Computed values

Si dangling bond with three O neighbors and an added H atom near the polar 4H-SiC/SiO2 interface, 4.6 Å into the amorphous SiO2 from interface 1, the Si face, (0001), of 4H-SiC against SiO2; HISS (remark: one site in one model; a lower structure may be missing; the same calculation in HSE06 missed its lab check); binding energy Eb referenced to an isolated H atom, positive for a bound state, with the defect charge unchanged at 0 4.31 eV; H binding energy Eb (vs. free atom, positive = bound, EF at the 4H-SiC VBM) 1.90 eV; energy cost of removing the bound H as a free atom with EF at mid-gap of 4H-SiC 3.74 eV; binding energy with respect to free atomic hydrogen for a Fermi level at the 4H-SiC conduction-band edge (positive means favourable) 4.27 eV
fifth intermediate in the aqueous cleavage of the Si-N bond of Si(NH2)F2-NH2 (a cluster model of silicon nitride) by HF with H3O⁺, 3 further explicit waters, etchant at 1 mol/L, its parts already together, associative path; at this point: adduct; ωB97M-V/SMD//B3LYP-D4; Wiberg bond index of the Si–N bond to the leaving group 0.46; net atomic charge of the silicon centre from intrinsic atomic orbitals 1.94 e; partial charge on the leaving nitrogen from intrinsic atomic orbital analysis -0.76 e; Wiberg index of the Si–O bond just formed 0.54
NH3⁺ + W(CO)4 + 2e⁻ fragmentation channel of gas-phase W(CO)4(NH3) under electron impact; ωB97M-V//ωB97X-D3(BJ) (remark: not checked against measurements); thermochemical threshold at 0 K 11.63 eV
a-In–Ga–Zn–O with cation ratio In:Ga:Zn = 1:3:6, Zn atom (neighbours O at 1.84, 1.91 and 1.95 Å; nearest metal Zn at 2.90 Å; 2.45 Å from the defect) at an O vacancy (charge +2; the missing O was bonded to 1 In, 1 Ga and 1 Zn; nearest metals Ga at 2.3 Å, Zn at 2.4 Å, In at 2.5 Å, Ga at 2.7 Å and Zn at 3.2 Å); DFT (r2SCAN) (remark: such values missed their lab check; a learned potential made the glass); C_Q(⁶⁷Zn) 47.8 MHz; asymmetry parameter η of the electric field gradient tensor 0.61
TiF4 (Pnma); r²SCAN+rVV10//rev-vdW-DF2 (remark: not checked against measurements; has imaginary modes); Gibbs energy of formation, harmonic approximation, 200 °C, F2 pressure 1 bar, from solid Ti -3.338 eV/atom; Gibbs energy of formation, harmonic approximation, 300 °C, F2 pressure 1 bar, from solid Ti -3.276 eV/atom; Gibbs energy of formation, harmonic approximation, 400 °C, F2 pressure 1 bar, from solid Ti -3.216 eV/atom
an isolated pair of neutral Mg and Zn atoms, lowest electronic state found, positive if the Zn end is positive; scalar-relativistic r²SCAN; electric dipole moment at an internuclear distance of 1.8 Å 0.53 D; electric dipole moment at an internuclear distance of 2 Å 0.39 D; electric dipole moment at an internuclear distance of 2.2 Å 0.26 D; electric dipole moment at an internuclear distance of 2.4 Å 0.15 D; electric dipole moment at an internuclear distance of 2.6 Å 0.05 D; electric dipole moment at an internuclear distance of 2.8 Å -0.03 D
product adduct of HfI3 and SiI(NH2)3 resulting from the gas-phase reaction between HfI4 and Si(NH2)3, doublet; second reactant: a molecular model of a K centre, which is a threefold Si with an unpaired electron; surface modeled: silicon nitride; ωB97M-V//ωB97X-D3(BJ) (remark: not checked against measurements; strong spin-orbit coupling is left out); relative enthalpy at 298 K (vs. separated reactants) -163.0 kJ/mol
initially bare Al(111), after adsorbing 14.5 Cl per nm², removal of one surface atom as AlCl3(g), 0.83 nm² cell; r²SCAN+rVV10 (remark: not checked against measurements; a rebuilt layer, which a real surface needn't reach; an upper bound); minimum removal energy over the sites sampled, any ligands coming from the surface 0.95 eV
hydrogenated amorphous silicon-carbon alloy (a-SiC:H) with 42 at.% H (model composition Si40C44H60), reaction Si-C + H2O → Si-OH + H-C of one molecule with one Si-C bond, at one 1.92 Å bond picked for a low transition state, with the attacked Si bonded to 1 H and 3 C, and the leaving C to 4 Si at angles of 82°, 110° and 130° to the bond; r²SCAN on r²SCAN+rVV10 geometries (remark: not checked against measurements; the glass is a bond-switching model); energy of the unreacted molecule adjacent to the bond vs. the isolated molecule and guest-free glass 0.21 eV
gaseous MoHF4, name: tetrafluorohydridomolybdenum; ωB97X-D3(BJ); minimum F atomic spin population (Hirshfeld) 0.00; highest F Hirshfeld spin population 0.10
alpha-Al2O3 (R-3c), Hf on Al's site, net spin 1 μB at charge 0 and 0 μB at charge -1; hybrid DFT (HSE06) (remark: one vibration describes it poorly; such barriers missed their lab check, and real ones can be far lower); classical activation energy for electron capture at charge 0, from the CC diagram 0.54 eV
reaction TeHI(g) → TeH(g) + I(g); ωB97M-V//ωB97X-D3(BJ) (remark: not checked against measurements); dissociation energy at 0 K 1.45 eV